When orthorhombic LaPd₃In₂ intermetallic (space group Pnma, #62) is calculated with DFT-r2SCAN, the 5d-projected local density of states at the Fermi level per eV per lanthanum atom is 0.58, the 4f-projected local density of states at the Fermi level per eV per lanthanum atom is 0.061, the 4d-projected local density of states at the Fermi level per eV per palladium atom is 0.19, the 5s-projected local density of states at the Fermi level per eV per indium atom is 0.076 and the 5p-projected local density of states at the Fermi level per eV per indium atom is 0.39.

When TiFeGe (space group P-62m) is calculated with DFT-r2SCAN, the 3d-projected local density of states at the Fermi level per eV per titanium atom is 0.71, the 3d-projected local density of states at the Fermi level per eV per iron atom is 0.59, the 4s-projected local density of states at the Fermi level per eV per germanium atom is 0.007 and the 4p-projected local density of states at the Fermi level per eV per germanium atom is 0.15.

We ran DFT-r2SCAN on tetragonal TiNi₄Ga₃ intermetallic (space group P4/mmm, #123) and found that its 3d-projected local density of states at the Fermi level per eV per titanium atom is 0.96, its 3d-projected local density of states at the Fermi level per eV per nickel atom is 0.55, its 4s-projected local density of states at the Fermi level per eV per gallium atom is 0.052 and its 4p-projected local density of states at the Fermi level per eV per gallium atom is 0.25.

When orthorhombic Ti₂VAl₂ intermetallic (space group Amm2, #38) is calculated with DFT-r2SCAN, the 3d-projected local density of states at the Fermi level per eV per titanium atom is 0.81, the 3d-projected local density of states at the Fermi level per eV per vanadium atom is 0.67 and the 3p-projected local density of states at the Fermi level per eV per aluminum atom is 0.092.

We ran DFT-r2SCAN on trigonal rubidium silver lead fluoride (Rb₃AgPb₂F₉) (space group P-3m1, #164) and found that its 4d-projected local density of states at the Fermi level per eV per silver atom is 0.78, its 6s-projected local density of states at the Fermi level per eV per lead atom is 0.25, its 6p-projected local density of states at the Fermi level per eV per lead atom is 0.017 and its 2p-projected local density of states at the Fermi level per eV per fluorine atom is 0.12.

We ran r2SCAN+rVV10 on NdYb3S6 (space group P21/m) and found that its 5d-projected local density of states at the Fermi level per eV per neodymium atom is 0.030, its 5d-projected local density of states at the Fermi level per eV per ytterbium atom is 0.032, its 4f-projected local density of states at the Fermi level per eV per ytterbium atom is 1.33 and its 3p-projected local density of states at the Fermi level per eV per sulfur atom is 0.20.

We ran DFT-r2SCAN on tetragonal europium copper phosphide (EuCu₄P₃) (space group P4/mmm, #123) and found that its 5d-projected local density of states at the Fermi level per eV per europium atom is 0.17, its 4f-projected local density of states at the Fermi level per eV per europium atom is 0.58, its 3d-projected local density of states at the Fermi level per eV per copper atom is 0.12 and its 3p-projected local density of states at the Fermi level per eV per phosphorus atom is 0.31.

When sigma-phase Ta₂Al is calculated with DFT-r2SCAN, the 5d-projected local density of states at the Fermi level per eV per tantalum atom is 0.62 and the 3p-projected local density of states at the Fermi level per eV per aluminum atom is 0.13.

When orthorhombic strontium palladium antimonide (SrPd₃Sb) (space group Imma, #74) is calculated with DFT-r2SCAN, the 4d-projected local density of states at the Fermi level per eV per strontium atom is 0.18, the 4d-projected local density of states at the Fermi level per eV per palladium atom is 0.28, the 5s-projected local density of states at the Fermi level per eV per antimony atom is 0.028 and the 5p-projected local density of states at the Fermi level per eV per antimony atom is 0.51.

When tetragonal Sr₃Mn₂O₅Cl₂ (space group I4/mmm, #139) is calculated with r2SCAN+U, the 4d-projected local density of states at the Fermi level per eV per strontium atom is 0.014, the 3d-projected local density of states at the Fermi level per eV per manganese atom is 0.48, the 2p-projected local density of states at the Fermi level per eV per oxygen atom is 0.19 and the 3p-projected local density of states at the Fermi level per eV per chlorine atom is 0.027.

We ran DFT-r2SCAN on GaAl4 (space group I4/mmm) and found that its 4s-projected local density of states at the Fermi level per eV per gallium atom is 0.13, its 4p-projected local density of states at the Fermi level per eV per gallium atom is 0.26 and its 3p-projected local density of states at the Fermi level per eV per aluminum atom is 0.24.

When YPdSn2 (space group P4/nmm) is calculated with DFT-r2SCAN, the 4d-projected local density of states at the Fermi level per eV per yttrium atom is 0.42, the 4d-projected local density of states at the Fermi level per eV per palladium atom is 0.15, the 5s-projected local density of states at the Fermi level per eV per tin atom is 0.050 and the 5p-projected local density of states at the Fermi level per eV per tin atom is 0.22.